First-principles data

Sr5Si2P6 (Pbam) was studied in r2SCAN+rVV10, where its average Bader charge of Sr equals 1.42 e, its average Bader charge of Si equals 1.49 e and its average Bader charge of P equals -1.68 e.
Hf6TaIn5 (Cmmm) was studied in r2SCAN, where its average Bader charge of Hf equals 0.82 e, its average Bader charge of Ta equals -0.60 e and its average Bader charge of In equals -0.86 e.